r²SCAN+U predicts that MnBa₂Si₂O₇Cl (P4bm) has an average Ba Bader charge of 1.66 e, an average Mn Bader charge of 1.87 e, an average Si Bader charge of 3.31 e, an average O Bader charge of -1.58 e and an average Cl Bader charge of -0.77 e.

r2SCAN predicts that Ni₄Ti₃Ge₂Si₂ (Immm) has an average Ti Bader charge of 1.43 e, an average Ni Bader charge of -0.59 e, an average Ge Bader charge of -0.96 e and an average Si Bader charge of 0.01 e.

r²SCAN+U predicts that iron(II) ultraphosphate (P1̄) has an average Fe Bader charge of 1.61 e, an average P Bader charge of 3.88 e and an average O Bader charge of -1.56 e.

r2SCAN gives Al₂CaSr₅O₈F₂ (Fmm2) an average Sr Bader charge of 1.60 e, an average Ca Bader charge of 1.60 e, an average Al Bader charge of 2.53 e, an average O Bader charge of -1.62 e and an average F Bader charge of -0.87 e.

r2SCAN gives Mg₂MnCr₃S₈ (magnesium manganese chromium sulfide) (R3̄m) an average Mg Bader charge of 1.67 e, an average Mn Bader charge of 1.36 e, an average Cr Bader charge of 1.44 e and an average S Bader charge of -1.13 e.

r²SCAN+rVV10 predicts that RbNaAl₂Cl₈ (rubidium sodium aluminum chloride) (R3̄) has an average Rb Bader charge of 0.89 e, an average Na Bader charge of 0.89 e, an average Al Bader charge of 2.46 e and an average Cl Bader charge of -0.84 e.

r2SCAN predicts that KGdC₂O₆ (C2/c) has an average K Bader charge of 0.89 e, an average Gd Bader charge of 2.29 e, an average C Bader charge of 2.37 e and an average O Bader charge of -1.32 e.

r²SCAN+rVV10 predicts that C12H14N2O4Zn (P-1) has an average N Bader charge of -0.65 e, an average H Bader charge of 0.09 e, an average Zn Bader charge of 1.37 e, an average C Bader charge of 0.30 e and an average O Bader charge of -1.23 e.